Calculated properties

FeCoNi3 [Cmcm, orthorhombic], (001) surface, t_film = 6.9 Å by hybrid DFT (HSE06) (remark: doubtful: it includes the strain energy of another functional's geometry) → surface energy 2.02 J/m²
Na4OI2 [I4/mmm, tetragonal], (100) surface, t_film = 6.9 Å by DFT (PBEsol) → surface energy 0.29 J/m²
Ti4TaRu [C2/m, monoclinic], (010) surface, t_film = 4.5 Å by DFT (PBEsol) → surface energy 2.20 J/m²
MoO2 [Fm-3m], (110) surface, 8.7 Å film by MACE-MPA-0 (machine-learned potential) → surface energy 1.18 J/m²
ordered Bi2S2.5Se0.5 [C2/m, monoclinic], (010) surface, t_film = 4.0 Å by DFT (PBEsol) → surface energy 0.25 J/m²
Rb2TeO2F4 [C2/m, monoclinic], (110) surface, t_film = 20.7 Å by HISS (remark: doubtful: it includes the strain energy of another functional's geometry) → surface energy 0.16 J/m²
ordered ZnS0.2Se0.6Te0.2 [R3m, rhombohedral], (11-20) surface, t_film = 6.0 Å by r²SCAN+rVV10+SOC (remark: doubtful: it includes the strain energy of another functional's geometry) → surface energy 0.52 J/m²
LaPd2Ga2 [P4/nmm, tetragonal], (100) surface, t_film = 4.4 Å by OFR2 (remark: doubtful: it includes the strain energy of another functional's geometry) → surface energy 1.17 J/m²
BaSrSi [F-43m], (110) surface, 5.5 Å film by r²SCAN+SOC (remark: doubtful: it includes the strain energy of another functional's geometry) → surface energy 0.49 J/m²
Nb4SnSe8 [F-43m, cubic], (001) surface, t_film = 5.3 Å by hybrid DFT (HSE06) (remark: doubtful: it includes the strain energy of another functional's geometry) → surface energy 0.26 J/m²
BaCu2S2 [Pnma, orthorhombic], (001) surface, t_film = 10.2 Å by r²SCAN+D4 (remark: doubtful: it includes the strain energy of another functional's geometry) → surface energy 0.78 J/m²
Mg4Sn3 [Immm, orthorhombic], (110) surface, t_film = 7.9 Å by DFT (r2SCAN) → surface energy 0.46 J/m²
SrLaAgSe3 [P21/m, monoclinic], (010) surface, t_film = 8.5 Å by mBEEF (remark: doubtful: it includes the strain energy of another functional's geometry) → surface energy 0.62 J/m²
RhCo3 [P4/mmm], (110) surface, 3.6 Å film by DFT (r2SCAN) (remark: doubtful: it includes the strain energy of another functional's geometry) → surface energy 2.29 J/m²
AgNO3 [P21212, orthorhombic], (001) surface, t_film = 20.4 Å by DFT-LDA (remark: doubtful: it includes the strain energy of another functional's geometry) → surface energy 0.34 J/m²
MgPdGa [P-62m, hexagonal], (10-10) surface, t_film = 14.9 Å by HSEsol (remark: doubtful: it includes the strain energy of another functional's geometry) → surface energy 1.21 J/m²
HfCrSi [Pnma, orthorhombic], (010) surface, t_film = 3.4 Å by DFT (r2SCAN) → surface energy 2.45 J/m²
K3LaBr6 [R-3, rhombohedral], (11-20) surface, t_film = 16.5 Å by SOGGA (remark: doubtful: it includes the strain energy of another functional's geometry) → surface energy 0.20 J/m²
Y5CS5 [C2/m, monoclinic], (100) surface, t_film = 17.2 Å by SevenNet-0 (machine-learned potential) → surface energy 1.13 J/m²
Sc3S2 [R-3m, rhombohedral], (11-20) surface, t_film = 7.1 Å by DFT (r2SCAN) → surface energy 1.23 J/m²
RhCo8 [I4/mmm], (100) surface, 7.5 Å film by hybrid DFT (HSE06) (remark: doubtful: it includes the strain energy of another functional's geometry) → surface energy 2.16 J/m²
La6CO5 [C2/m, monoclinic], (010) surface, t_film = 10.9 Å by WC (remark: doubtful: it includes the strain energy of another functional's geometry) → surface energy 1.37 J/m²
HCoOCl [P63mc, hexagonal], (11-20) surface, t_film = 6.6 Å by DFT (PBEsol) → surface energy 0.18 J/m²
Pt6Cu5Al [Cmmm], (010) surface, 17.6 Å film by hybrid DFT (HSE06) (remark: doubtful: it includes the strain energy of another functional's geometry) → surface energy 1.79 J/m²
TiRh8 [I4/mmm, tetragonal], (110) surface, t_film = 17.1 Å by hybrid DFT (HSE06) (remark: doubtful: it includes the strain energy of another functional's geometry) → surface energy 2.37 J/m²
ordered W0.625Mo0.375 [P4/mmm, tetragonal], (110) surface, t_film = 4.4 Å by WC (remark: doubtful: it includes the strain energy of another functional's geometry) → surface energy 3.37 J/m²
P4N6O [Pnnm, orthorhombic], (010) surface, t_film = 10.3 Å by AM05 (remark: doubtful: it includes the strain energy of another functional's geometry) → surface energy 1.18 J/m²
LaPb [I41/amd, tetragonal], (001) surface, t_film = 11.0 Å by PET-OMat-S (machine-learned potential) → surface energy 0.47 J/m²
Y2VAsO8 [I-4m2, tetragonal], (100) surface, t_film = 7.1 Å by SevenNet-0+D3(BJ) (machine-learned potential) → surface energy 0.74 J/m²
Ba3Zn4Ge2 [C2/m, monoclinic], (110) surface, t_film = 12.4 Å by PET-MAD-S 1.6 (machine-learned potential) → surface energy 0.78 J/m²
PtAuSn4 [P4/mmm], (101) surface, 15.2 Å film by DFT (PBEsol) → surface energy 0.56 J/m²
MgScS2 [R-3m, rhombohedral], (11-20) surface, t_film = 9.0 Å by DFT-LDA (remark: doubtful: it includes the strain energy of another functional's geometry) → surface energy 1.17 J/m²